| Crystal | Theory | Percentage of magnetic-ion-derived states at the poorer edge of the DMFT gap E$_{g}$, reported as 0 if E$_{g}$ is zero or set by a wide band [%] |
|---|---|---|
| tetragonal Mo$_{2}$B | PBEsol+DMFT at 600 K with a fixed double counting | 0.00 |